Formula & Space group & Case & Method & Remark & Result \\
\hline
ordered Ba0.5Sr0.5MgSi & P4mm & -1.2% uniaxial strain parallel to [100] & r2SCAN & - & DOS near EF (about ±0.2 eV) 0.067 states/eV per atom; strain energy 0.995 meV per atom; uniaxial tensile stress (negative in compression) -0.969 GPa \\
cesium barium cadmium sulfide Cs2BaCd2S4 & C2/m & - & HSE06 & - & atomic volume 32.8 Å³/atom \\
V3Ru2 intermetallic & P4/mmm & biaxially strained by +2% in the (110) plane & MVS & - & DOS near EF (about ±0.2 eV) 1.178 states/eV per atom \\
tantalum tungsten molybdenum selenide TaWMo2Se8 & Imm2 & - & PET-MAD-S 1.6 (machine-learned potential) & doubtful: it includes the strain energy of another functional's geometry & formation energy -0.76 eV per atom \\
Cu2HgSiSe2Te2 & C2 & - & r2SCAN & - & calculated E_gap 0.43 eV \\
Ca2La2Pd2CuAg & Cm & - & r2SCAN & - & DOS near EF (about ±0.2 eV) 0.668 states/eV per atom \\
rubidium manganese oxide Rb3MnO4 & I-42m & same cell size and shape as K3MnO4 & HSE06 & - & calculated E_gap 3.68 eV \\
yttrium ruthenium nickel germanide Y2RuNiGe4 & Amm2 & - & LDA & doubtful: it includes the strain energy of another functional's geometry & formation energy -0.70 eV per atom \\
TiCo2Al5 intermetallic & I4/mmm & - & EAM (force field) & doubtful: it relaxed to a cell whose proportions differ from the given one's by over 8% & Hill-averaged shear modulus GH 36.55 GPa; polycrystalline Young's modulus (Hill) 94.71 GPa; elastic stiffness coefficient c11 126.7 GPa; elastic stiffness coefficient c12 67.68 GPa; elastic stiffness coefficient c13 61.32 GPa; elastic stiffness coefficient c33 82.85 GPa \\
Fe2Pd9Bi intermetallic & I4/mmm & 10 GPa & r2SCAN & not the ground state & net spin moment 0.76 μB/atom \\
H6InGaN2F6 & Cm & -2% biaxial strain in the (001) plane & HSE06@PBE & - & calculated E_gap 6.81 eV \\
InGa2Al3As6 & P3m1 & -0.8% uniaxial strain along [11-20] & r2SCAN+D3(BJ) & - & effective mass of electrons 0.16 m0 \\
Cu2InAlO4 & P2/m & +0.5% biaxial strain in the (100) plane & r2SCAN & - & strain energy 0.345 meV per atom; mean biaxial stress (tension positive) 1.148 GPa \\
AgAlSiTe4 & I-4 & - & HSE06 & - & formation energy -0.33 eV per atom \\
ZrMoSnSe6 & P3m1 & - & rev-vdW-DF2 & - & formation energy -0.64 eV per atom \\
tungsten selenide W5Se2 & I4/mmm & - & GFN1-xTB (tight binding) & doubtful: it relaxed to a cell whose proportions differ from the given one's by over 8% & bulk modulus 81 GPa \\